Simulation summary

When an O atom (bonded to 1 In and 2 Ga; 2.94 Å from the defect) (the higher in coupling of 2 such) at interstitial H (charge -1; as H on metal; nearest metals Ga at 1.8 Å, In at 1.9 Å, Ga at 3.1 Å, Ga at 3.3 Å and Ga at 3.3 Å) in non-crystalline In–Ga–Zn oxide with [In]:[Ga]:[Zn] = 1:3:2 is calculated with HSE06 on r2SCAN geometries (remark: such values missed their lab check; a learned potential made the glass; usually not the lowest form at this charge; includes a lasting rearrangement of the glass), the quadrupole coupling C_Q of ¹⁷O is 5.79 MHz.
When an O atom (bonded to 1 In, 1 Ga and 1 Zn; 3.01 Å from the defect) at interstitial H (charge -1; as H on metal; nearest metals Zn at 1.7 Å, In at 1.8 Å, Ga at 2.8 Å, Ga at 2.9 Å and Ga at 3.4 Å) in amorphous In-Ga-Zn oxide (In:Ga:Zn = 1:4:1) is calculated with LAK on r2SCAN geometries (remark: such values missed their lab check; a learned potential made the glass; usually not the lowest form at this charge), the quadrupole coupling C_Q of ¹⁷O is 4.40 MHz.
We ran LAK on r2SCAN geometries on an O atom (bonded to 3 Ga at 1.87 to 2.05 Å) in amorphous InGaO_x (In/Ga = 1/2) (defect-free, melt-quenched sample 5) (remark: such values missed their lab check; a learned potential made the glass) and found that its quadrupole coupling C_Q of ¹⁷O is 4.43 MHz.
When an O atom (bonded to 1 Ga and 2 Zn at 1.85 to 1.94 Å) in amorphous GaZnO_x (Ga/Zn = 2/1) (defect-free, melt-quenched sample 8) is calculated with r2SCAN with semicore states (remark: such values missed their lab check; a learned potential made the glass), the quadrupole coupling C_Q of ¹⁷O is 4.92 MHz.
When an O atom (bonded to 2 In, 1 Ga and 1 Zn; 3.79 Å from the defect) at an O vacancy (charge 0; the missing O was bonded to 1 In, 1 Ga and 1 Zn; nearest metals Ga at 1.7 Å, Zn at 1.8 Å, Zn at 2.6 Å, In at 2.9 Å and Ga at 3.7 Å) in amorphous In-Ga-Zn oxide (In:Ga:Zn = 2:1:2) is calculated with DFT-r2SCAN (remark: such values missed their lab check; a learned potential made the glass), the quadrupole coupling C_Q of ¹⁷O is -2.92 MHz and the field-gradient asymmetry η is 0.19.
We ran r2SCAN with semicore states on an O atom (bonded to 2 Ga and 1 Zn at 1.83 to 2.01 Å) in amorphous GaZnO_x (Ga/Zn = 5/1) (defect-free, melt-quenched sample 7) (remark: such values missed their lab check; a learned potential made the glass) and found that its quadrupole coupling C_Q of ¹⁷O is 6.37 MHz.
We ran LAK on r2SCAN geometries on an O atom (bonded to 1 In, 1 Ga and 1 Zn; to 2 In, 1 Ga and 1 Zn without the defect; 3.60 Å from the defect) at an O vacancy holding one H (charge +1; as H on metal; the missing O was bonded to 2 In and 1 Ga; nearest metals Ga at 2.0 Å, In at 2.3 Å, In at 2.7 Å, Zn at 3.7 Å and Ga at 3.8 Å) in non-crystalline In–Ga–Zn oxide with [In]:[Ga]:[Zn] = 10:1:1 (remark: such values missed their lab check; a learned potential made the glass) and found that its quadrupole coupling C_Q of ¹⁷O is 4.43 MHz.
We ran LAK on r2SCAN geometries on an O atom (bonded to 1 In, 1 Ga and 1 Zn; 3.34 Å from the defect) at an O vacancy (charge +2; the missing O was bonded to 2 In and 2 Zn; nearest metals In at 2.4 Å, In at 2.4 Å, Zn at 2.6 Å, Zn at 3.4 Å and Zn at 3.5 Å) in non-crystalline In–Ga–Zn oxide with [In]:[Ga]:[Zn] = 2:1:3 (remark: such values missed their lab check; a learned potential made the glass) and found that its quadrupole coupling C_Q of ¹⁷O is 2.96 MHz.
When an O atom (bonded to 3 In and 1 Zn; 3.37 Å from the defect) at interstitial H (charge -1; as a hydroxyl; nearest metals Zn at 2.3 Å, Zn at 2.6 Å, In at 2.7 Å, In at 2.9 Å and In at 2.9 Å) in amorphous In-Ga-Zn oxide (In:Ga:Zn = 5:1:6) is calculated with DFT-r2SCAN (remark: such values missed their lab check; a learned potential made the glass; it may ionize in a larger cell; metals trap two of the electrons, and in HSE06 such forms are almost never as stable as charge +1; includes a lasting rearrangement of the glass), the quadrupole coupling C_Q of ¹⁷O is 3.17 MHz and the field-gradient asymmetry η is 0.70.
When an O atom (bonded to 2 Ga; to 1 In and 2 Ga without the defect; 1.87 Å from the defect) at an O vacancy with one H 4.3 Å away (charge -1; as H on metal; the missing O was bonded to 1 In and 2 Ga; the metals nearest to the vacant site are Ga at 1.6 Å, Ga at 1.7 Å, In at 1.8 Å, Ga at 2.7 Å and Ga at 4.2 Å) in amorphous InGaO_x (In/Ga = 1/1) is calculated with HSE06 on r2SCAN geometries (remark: such values missed their lab check; a learned potential made the glass; metals trap two of the electrons, and in HSE06 such forms are almost never as stable as charge +1), the quadrupole coupling C_Q of ¹⁷O is -5.06 MHz.
We ran DFT-r2SCAN on an O atom (bonded to 1 In, 1 Ga and 2 Zn; 2.88 Å from the defect) at an O vacancy holding two H (charge 0; as two H on metals; the missing O was bonded to 1 In and 2 Zn; nearest metals Zn at 2.0 Å, In at 2.0 Å, Zn at 2.3 Å, In at 3.2 Å and Ga at 3.5 Å) in non-crystalline In–Ga–Zn oxide with [In]:[Ga]:[Zn] = 3:1:2 (remark: such values missed their lab check; a learned potential made the glass) and found that its quadrupole coupling C_Q of ¹⁷O is 2.21 MHz and its field-gradient asymmetry η is 0.35.
When an O atom (bonded to 1 Ga and 3 Zn; 3.77 Å from the defect) at an O vacancy (charge +2; the missing O was bonded to 1 Ga and 2 Zn; nearest metals Zn at 2.1 Å, Zn at 2.1 Å, Ga at 2.5 Å, Zn at 2.9 Å and Zn at 3.3 Å) in amorphous GaZnO_x (Ga/Zn = 1/2) is calculated with DFT-r2SCAN (remark: such values missed their lab check; a learned potential made the glass; includes a lasting rearrangement of the glass), the quadrupole coupling C_Q of ¹⁷O is -2.80 MHz and the field-gradient asymmetry η is 0.72.